Simulation summary

- Ta5Ge3 (I4/mcm), biaxially strained by +3.6% in the (001) plane: PET-MAD-S 1.6 (machine-learned potential) ΔE vs. the undeformed cell 46.83 meV per atom, average in-plane stress (tensile positive) 12.52 GPa
- potassium iodide (KI) (P63/mmc), external pressure of 3 GPa: MACE-MPA-0 (machine-learned potential) lowest optical phonon frequency at Γ (imaginary shown as negative) 63.00 cm-1
- LiO4I, atomically thin sheet: LAK ionization potential 9.00 eV
- VRe2S4Se2, atomically thin sheet: DFT (PBE) (remark: doubtful: it includes the strain energy of another functional's geometry) formation energy from the elements -0.54 eV/atom